Calculated properties

We ran PW91 on GaAlAsSb (space group P3m1, trigonal) (pressurized to 1 GPa) and found that its theoretical band gap is 0.33 eV.
When zirconium tungsten molybdenum nitride (Zr3WMo2N6) (space group P3m1, trigonal) is calculated with LAK, the theoretical band gap is 0.00 eV.